At the r²SCAN+rVV10 level, the reaction O-H* + MoCl5 → O-MoCl4* + HCl (first ligand exchange) on hydroxylated monoclinic HfO2(-111), with 2.3 terminal OH and 2.3 bridging OH per nm² (1.31 nm² cell) shows a length of the new Mo-O bond in the product of 2.27 Å.